First-principles data

- B2TaNbO8 (space group I-4m2), 1 + 1 superlattice: PBEsol formation energy -2.75 eV atom⁻¹
- trigonal C₄Cs₄PdPt (space group P3̄m1), 2 + 2 superlattice: rSCAN (remark: doubtful: it includes the strain energy of another functional's geometry) formation energy -0.12 eV atom⁻¹
- PtSSe, sheet: PET-OMat-S (machine-learned potential) (remark: doubtful: it includes the strain energy of another functional's geometry) formation energy -0.37 eV atom⁻¹
- rhombohedral CdSe₂Sn (space group R3̄m): PBEsol formation energy -0.45 eV atom⁻¹
- GeC, sheet: rev-vdW-DF2 formation energy 0.94 eV atom⁻¹
- orthorhombic iron monoboride (FeB) (space group Cmcm): rev-vdW-DF2 (remark: doubtful: it includes the strain energy of another functional's geometry) formation energy -0.39 eV atom⁻¹ [expt.: FeB (Pnma): formation enthalpy = -71.1 kJ/mol, or -0.368 eV/atom (298 K)]
- orthorhombic GeHfO₈Si₂ (space group Pmm2), 2 + 2 superlattice: MACE-MPA-0 (machine-learned potential) formation energy -2.65 eV atom⁻¹
- Li2TaNbN2Cl2 (space group P3m1), 2 + 2 superlattice: PBEsol formation energy -0.95 eV atom⁻¹
- trigonal CNNbTa (space group P3m1), 3 + 3 superlattice: LDA (remark: doubtful: it includes the strain energy of another functional's geometry) formation energy -0.94 eV atom⁻¹
- tetragonal Pb₂SSeSn₂Te₂ (space group P4/mmm), 1 + 1 superlattice: PBE (remark: doubtful: it includes the strain energy of another functional's geometry) formation energy -0.31 eV atom⁻¹
- tetragonal Fe₂NiPt (space group P4/mmm), 3 + 3 superlattice: SevenNet-0 (machine-learned potential) formation energy -0.10 eV atom⁻¹
- monoclinic PbSSeSn (space group Pm), 2 + 2 superlattice: rVV10 formation energy -0.58 eV atom⁻¹